Simulation summary

Crystal  System  Functional  Remark  Result
alpha-Al2O3  F-on-O substitution paired with a Mg-on-Al substitution, charge state -1, total spin 1/2, approximate point group C1  r²SCAN on HSE06 geometries  this charge is never the stable one  net unpaired spin on all aluminum atoms combined 0.45 electrons; net unpaired spin on all fluorine atoms combined 0.16 electrons; net unpaired spin on all magnesium atoms combined 0.05 electrons; net unpaired spin on all oxygen atoms combined 0.34 electrons
Al1 N1  Y-on-Al substitution paired with a vacancy on the Al sublattice, spin-3/2 center with charge 0, near-Cs symmetry  HSE06  -  net unpaired spin on all aluminum atoms combined 0.02 electrons; net unpaired spin on all nitrogen atoms combined 2.98 electrons; net unpaired spin on all yttrium atoms combined 0.00 electrons